yttrium tungsten oxide (YWO$_{4}$) (space group Cmmm, #65), +1.5% equibiaxial strain in (010) by SevenNet-l3i5 (machine-learned potential) -> volume per atom 14.0 Å^3/atom